Simulation summary

compound & case & method & remark & result \\
\hline
AlH(N(CH$_3$)$_3$) on the Al/Ir-terminated IrAl(110) surface & - & rev-vdW-DF2 & this method missed its lab check; a bond is so stretched that an adsorbate may be little more than its pieces & formation energy referenced to solid Al and gas-phase CH$_4$, NH$_3$ and H$_2$ -0.13 eV \\
cyclo-C(CH$_2$CH$_3$)(O)CHCHCHCH adsorbed on Mo(110) & - & RPBE//rev-vdW-DF2 & the same calculation in rev-vdW-DF2 missed its lab check & E$_{form}$ (ref. CH$_4$(g), H$_2$O(g), H$_2$(g)) 7.09 eV \\
N$_2$ interstitial in amorphous Ga-Zn oxide with a cation ratio of Ga:Zn = 1:5 & cavity-adjacent position occupied in the 0 charge state by molecular N$_2$, both N atoms uncoordinated by metal, ε$_F$ at the CBM, chemical potential taken from N$_2$ gas & HSE06 (relaxed in HSE06) & a learned potential made the glass; not checked against measurements; without dispersion; one site in one model & E^f (q = 0) 0.85 eV \\
surface ring cyclo[C(CH$_2$CH$_3$)(SiCl$_2$)CHCHCHCH] on Si-terminated IrSi(011) (in the setting with b < a < c) & - & r²SCAN+rVV10//rev-vdW-DF2 & the same calculation in rev-vdW-DF2 missed its lab check & formation energy (gas-phase reference states: CH$_4$, SiH$_4$, HCl, H$_2$) 2.80 eV \\
CH$_3$NCH adsorbed on C49 TiSi$_2$(021) with Si termination (a < c < b setting) & - & rev-vdW-DF2 & this method missed its lab check & E$_{form}$ (ref. CH$_4$(g), NH$_3$(g), H$_2$(g)) 1.70 eV \\
CH$_2$C(CH$_2$)NH$_2$(ads) on β-Mo$_2$N(001) (Mo/N-term.) & - & r²SCAN+rVV10//rev-vdW-DF2 & the same calculation in rev-vdW-DF2 missed its lab check; the program warned about an electronic state & E$_{form}$ (ref. CH$_4$(g), NH$_3$(g), H$_2$(g)) 1.34 eV \\
atomic H adsorbate on the Mo$_3$Si(110) surface with Si termination & - & r²SCAN+rVV10//rev-vdW-DF2 & the same calculation in rev-vdW-DF2 missed its lab check & formation energy referenced to gas-phase H$_2$ -0.14 eV \\
cyclo-C(CCH$_3$)CCCHCH adsorbed on the Ni/Si-terminated NiSi(111) surface & - & rev-vdW-DF2 & this method missed its lab check & reaction energy of formation from gaseous CH$_4$ and gaseous H$_2$ 7.10 eV \\
Ta((CH3)3CN)(NH3) adsorbed on N-terminated ε-TaN(10-11) & - & rev-vdW-DF2 & this method missed its lab check & formation energy referenced to solid Ta and gas-phase CH$_4$, NH$_3$ and H$_2$ 0.49 eV \\
CH3C(CH2)CC(CH2)CH3 adsorbed on Ru(10-11) & - & RPBE//rev-vdW-DF2 & the same calculation in rev-vdW-DF2 missed its lab check & reaction energy of formation from gaseous CH$_4$ and gaseous H$_2$ 6.75 eV \\
Al(acac)Cl adsorbed on Al/Sc-terminated Al3Sc(111) & acac: acetylacetonate & rev-vdW-DF2 & this method missed its lab check; some starts fell apart, so it may be short-lived & ΔE$_{form}$, energy zero set by solid Al and CH$_4$, H$_2$O, HCl and H$_2$ gases 1.16 eV \\
F_O in a-InGaZnO$_4$ & O site with Ga–O = 1.92 Å and Zn–O = 1.94, 1.99, 2.06 Å before defect formation, E$_F$ = E$_{CBM}$, chemical potentials from ½F$_2$ and ½O$_2$ & HSE06 & a learned potential made the glass; not checked against measurements; one site in one model & E^f (q = +1) -0.32 eV; E^f (q = -1) 1.21 eV \\
V_O near the a-HfO$_2$/a-InGa$_3$Zn$_2$O$_8$ interface & layer: amorphous InGa$_3$Zn$_2$O$_8$, distance from interface 1: 4.1 Å, bonded atoms: 1 Ga + 2 In, Fermi level: VBM of a-InGa$_3$Zn$_2$O$_8$, reference: O$_2$ molecules & HISS & one site in one model; a nearby site is lower; a lower structure may be missing; not checked against measurements & defect formation energy E$_f$ for q = +2 -3.51 eV \\
cyclo[SiSiSi] adsorbed on Ir(111) & - & rev-vdW-DF2 & this method missed its lab check; an adsorbate's atoms are at most weakly bonded to each other & reaction energy of formation from gaseous SiH$_4$ and gaseous H$_2$ -4.45 eV \\
atomic B adsorbed on Al-terminated θ-CuAl2(001) & - & r²SCAN+rVV10//rev-vdW-DF2 & the same calculation in rev-vdW-DF2 missed its lab check & reaction energy of formation from gaseous BH$_3$ and gaseous H$_2$ -0.26 eV \\
Mo(CH3C(CH2)(CH3)N)((CH3)3CN)(N(CH3)2)2 adsorbed on Si-terminated tetragonal MoSi2(112) & - & optB88-vdW//rev-vdW-DF2 & the same calculation in rev-vdW-DF2 missed its lab check & formation energy referenced to solid Mo and gas-phase CH$_4$, NH$_3$ and H$_2$ 6.99 eV \\
substitutional fluorine impurity (F_O) in amorphous In-Ga-Zn-O of composition In:Ga:Zn = 2:1:1 & O site with Zn–O = 1.98 Å and In–O = 2.07, 2.15, 2.28 Å before defect formation, E$_F$ = E$_{CBM}$, chemical potentials from ½F$_2$ and ½O$_2$ & DD-PBE0 & a learned potential made the glass; not checked against measurements; one site in one model & E^f (q = +1) -0.90 eV; E^f (q = -1) -0.59 eV \\
substitutional nitrogen impurity (N_O) in amorphous In-Ga-Zn-O of composition In:Ga:Zn = 4:1:1 & O site originally coordinated by three In at 2.11, 2.11 and 2.11 Å, Fermi level at the CBM, relative to ½N$_2$ and ½O$_2$ & DD-PBE0 & a learned potential made the glass; not checked against measurements, and a related check on crystals missed; a single hole may be bound too weakly; one site in one model; may include the glass's own relaxation & E^f (q = 0) 4.75 eV \\
CH2CHC(O)CHCC adsorbed on Rh(211) & - & RPBE//rev-vdW-DF2 & the same calculation in rev-vdW-DF2 missed its lab check & E$_{form}$ (ref. CH$_4$(g), H$_2$O(g), H$_2$(g)) 8.43 eV \\
fluorine interstitial (F_i) in a-In-Ga-Zn-O with In:Ga:Zn = 1:3:6 & site where it relaxes to a fluoride ion in the -1 charge state, d(F–Ga) = 1.95 Å, d(F–Zn) = 2.21, 2.33 Å, E$_F$ = E$_C$, μ_F = ½E(F$_2$) & HSE06 & a learned potential made the glass; not checked against measurements; one site in one model & E^f (q = -1) -3.47 eV \\
O vacancy near the interface of a-HfO$_2$ on ML WSe$_2$ & depth 2.0 Å in a-HfO$_2$ from interface 2, 3-fold Hf-coordinated site, E$_F$ = E$_V$(1L-WSe$_2$), O$_2$ molecule as reference & HISS & one site in one model; the defect moves or rebonds away from this site; not checked against measurements & defect formation energy E$_f$ for q = 0 4.26 eV \\
O$_2$ interstitial in amorphous In-Zn oxide with a cation ratio of In:Zn = 5:1 & at a site beside a void where it rests at charge 0 as a triplet O2 molecule, with O bonded to In at 2.65 Å, and O bonded to In at 2.54 Å, Fermi level at the conduction band minimum, against O2 gas & r²SCAN & a learned potential made the glass; not checked against measurements, and a related check on crystals missed; without dispersion; one site in one model & E^f (q = 0) 0.57 eV; E^f (q = -1) 0.07 eV; E^f (q = -2) 0.50 eV \\
F_O defect in a-In-Zn-O (In/Zn = 1/2) & O site with d(O–Zn) = 1.88 Å and d(O–In) = 2.03, 2.05 Å in the defect-free cell, ε$_F$ at CBM, μ = ½E(F$_2$) and ½E(O$_2$) & r²SCAN & a learned potential made the glass; not checked against measurements; one site in one model & E^f (q = +1) -1.11 eV \\
F_O defect in a-Ga-Zn-O (Ga/Zn = 1/1) & O site originally coordinated by three Ga at 1.88, 1.88 and 1.97 Å, Fermi level at the CBM, relative to ½F$_2$ and ½O$_2$ & r²SCAN & a learned potential made the glass; not checked against measurements; one site in one model & E^f (q = +1) 0.27 eV; E^f (q = -1) 0.93 eV \\